DFT results

Q: What does DFT-r2SCAN give for FeMo$_{5}$Co (Amm2, orthorhombic)?
A: The mean nearest-neighbour (NN) distance of molybdenum for a coordination number of 8 is 2.671 Å.